Simulation summary

Q: What does r2SCAN give for Ir2AuGa2 (space group P4/mbm, #127)?
A: The electric field gradient V_zz at Ga is -7.23 ×10²¹ V/m², the η_Q(Ga) is 0.84, the magnitude of the Ga quadrupole coupling constant is 29.9 MHz and the position of the highest-frequency peak in the gallium NQR spectrum is 16.6 MHz.

Q: What does r2SCAN give for PdCu4Au5 (space group P4/mmm, #123) (remark: metallic, and in good metals electrons carry most of the heat)?
A: The B/G is 5.32, the v_l is 3.65 km/s, the transverse wave speed c_T is 1.41 km/s, the average elastic wave velocity v_m is 1.60 km/s, the characteristic Debye temperature Θ is 194 K and the κ_ph,min is 0.60 W/(m·K).

Q: What does r2SCAN give for ScRhIrZn (space group F-43m, #216)?
A: The volume-specific absorption cross-section σ_abs/V of a small sphere in H₂O (400–700 nm) is 18 μm²/μm³ and the volume-specific absorption cross-section σ_abs/V of a small sphere in H₂O (700–1350 nm) is 6.3 μm²/μm³.

Q: What does r2SCAN give for Hf2CoIr2CuGa2 (space group P-4m2)?
A: The calculated E_g (with SOC) is 0.00 eV.

Q: What does r2SCAN give for Ag4InF7 (space group P-1, #2)?
A: The stiffness matrix element C45 is -1.1 GPa, the stiffness matrix element C46 is -2.1 GPa and the stiffness matrix element C56 is 1.7 GPa.

Task: estimate the r2SCAN result for Fe6Zn2CN (space group C2/m, #12).
Answer: worst-axis resistivity scaling figure of merit ρ_0 × λ 25.4 ×10⁻¹⁶ Ω m²

Task: estimate the r2SCAN result for VFe4Co (space group P4/mmm, #123).
Answer: plasma frequency 4.48 eV, Fermi velocity v_F (rms) 4.28 ×10⁵ m/s, ρλ 11.8 ×10⁻¹⁶ Ω m², minimum unscreened plasma frequency 4.26 eV, largest principal value of ω_p 4.89 eV and ρλ product along the best axis 10.2 ×10⁻¹⁶ Ω m²

Task: estimate the r2SCAN result for AgAu4Ga (space group Imma, #74).
Answer: formation energy from the elements -0.1 eV per atom

Task: estimate the r2SCAN+U result for Sr2FeNbO6 (space group I4/m).
Answer: electron density-of-states effective mass 6.5 m0, CB effective density of states at 300 K 4.2e+20 cm⁻³, CB1–CB2 separation within the CBM spin channel 0.01 eV, valence-band hole effective mass 2.6 m0, valence band DOS mass 7.0 m0 and effective density of states in the valence band at 300 K 4.6e+20 cm⁻³

Q: What does r2SCAN give for the Mössbauer hyperfine parameters of 57Fe in La3Fe (space group P-1, #2)?
A: The Fe isomer shift relative to α-Fe is -0.15 mm/s, the Fe quadrupole splitting is -1.79 mm/s, the electric field gradient V_zz at Fe is -10.5 ×10²¹ V/m² and the η_Q(Fe) is 0.40.

Task: estimate the r2SCAN result for CuNi2Co3S8 (space group R3m, #160).
Answer: electric field gradient V_zz at Cu -0.09 ×10²¹ V/m², η_Q(Cu) 0.00, magnitude of the Cu quadrupole coupling constant 0.492 MHz, position of the highest-frequency peak in the copper NQR spectrum 0.246 MHz, electric field gradient V_zz at Co -2.84 ×10²¹ V/m² and η_Q(Co) 0.17

Task: estimate the r2SCAN result for Ca3Ce2PuN6 (space group C2/m).
Answer: number of 5f electrons per plutonium atom in filled states 4.9, DOS-weighted average of E − E_VBM over occupied Pu 5f states -1.12 eV, number of 2p electrons per nitrogen atom in filled states 4.2 and DOS-weighted average of E − E_VBM over occupied N 2p states -2.00 eV